| formula | symmetry | system | functional | surface formation energy [J m⁻²] |
|---|---|---|---|---|
| rhombohedral ordered Ta0.5Nb0.5C (11-20) | No. 160 | 9.3 Å film | DFT (r2SCAN) | 3.48 |